Computed values

ordered Ga0.25Al0.75N [#156], -0.8% strain applied along the [0001] axis | WC | energy relative to the unstrained cell 0.697 meV/atom | uniaxial stress, positive in tension -2.576 GPa
Hf2SnSiO8 [I-4m2], +4.5% biaxial strain in the (100) plane, other dimensions held | MACE-MPA-0+D3(BJ) (machine-learned potential) | energy relative to the unstrained cell 65.30 meV/atom | mean in-plane stress, positive in tension 16.83 GPa
4H-silicon carbide, ε_biax = -0.5% in the (10-10) plane | PBE+D3(BJ) | energy relative to the unstrained cell 0.880 meV/atom | mean in-plane stress, positive in tension -2.730 GPa
Zr3N2O3 [Cmc21], +2% biaxial strain in the (100) plane | MACE-MPA-0 (machine-learned potential) | energy relative to the unstrained cell 7.913 meV/atom | mean in-plane stress, positive in tension 4.183 GPa
hexagonal lanthanum oxide [#164], uniaxially strained by +1.5% along [1-100], zero transverse strain | MACE-MPA-0 (machine-learned potential) | energy relative to the unstrained cell 2.053 meV/atom | uniaxial stress, positive in tension 2.611 GPa
ordered PbSe0.6Te0.4 [#12], +1% biaxial strain parallel to (001), zero out-of-plane strain | GFN1-xTB (tight binding) | energy relative to the unstrained cell 4.259 meV/atom | mean in-plane stress, positive in tension 2.407 GPa
indium monotelluride, isolated sheet, biaxially strained in plane by +2% | PBE | energy relative to the unstrained cell 4.691 meV/atom | mean in-plane stress, positive in tension 0.957 N/m
cubic cesium tin bromide [#221], ε_biax = +0.8% in the (001) plane | CHGNet 0.3.0 (machine-learned potential) | energy relative to the unstrained cell 0.383 meV/atom | mean in-plane stress, positive in tension 0.191 GPa
Ga5AlN6 [Cm], +2.4% biaxial strain in the (010) plane, other dimensions held | GFN1-xTB (tight binding) | energy relative to the unstrained cell 10.17 meV/atom | mean in-plane stress, positive in tension 5.012 GPa
Sc2Pd3Al3 [P-4m2], +2.25% biaxial strain in the (001) plane, other dimensions held | MACE-MPA-0 (machine-learned potential) | energy relative to the unstrained cell 12.17 meV/atom | mean in-plane stress, positive in tension 4.942 GPa
ordered Cd0.5Zn0.5S [#160], ε_biax = -1.5% in the (10-10) plane | PET-OMat-S (machine-learned potential) | energy relative to the unstrained cell 3.384 meV/atom | mean in-plane stress, positive in tension -1.555 GPa
Hf2TiC3 [#164], +1.5% biaxial strain parallel to (0001), zero out-of-plane strain | PET-OMAD-S (machine-learned potential) | energy relative to the unstrained cell 8.710 meV/atom | mean in-plane stress, positive in tension 7.939 GPa